RuSn2 (I4/mcm, #140), point defect W_Sn, 6.25% W by r2SCAN -> lattice constant a 6.343 Å, cell length c 5.776 Å, mean distance between the dopant and its 15 nearest neighbours 3.190 Å, relative change in volume per atom -1.069 %